DFT results

Hf4Nb2Al3C3 (C2/c), In substituting for Al (site 2 of 2), 1 in 6 / r2SCAN+SOC (remark: doubtful: it includes the strain energy of another functional's geometry) / substitution energy 0.09 eV
Y8BTe4S3 (R-3m), C substituting for S, 1 in 6 / DFT (PBEsol) / substitution energy 3.43 eV